According to PBEsol on rescaled r²SCAN geometries, a freestanding 0.87 nm (111) film of titanium silicide (TiSi2) in Fddd, no. 70 (a < b < c setting, 14 atomic layers, Si-terminated on both faces with the cut 0.28 Å above the next Si layer, ordered H adlayer of 4.4 atoms/nm² on the top face) (remark: not checked against measurements; for the clean film: partly reconstructed from the ideal cut) has a hydrogen adsorption energy ΔE_ads per adatom (referenced to ½ H2, negative if favorable, without zero-point correction) of -0.37 eV.
At the PBEsol on rescaled r²SCAN geometries level, a freestanding 1.18 nm (111) film of Mo in Im-3m, no. 229 (slab of 13 atomic layers, ordered H adlayer (5.8 atoms/nm²) on the top surface) (remark: not checked against measurements) shows a hydrogen adsorption energy ΔE_ads per adatom (referenced to ½ H2, negative if favorable, without zero-point correction) of -0.69 eV.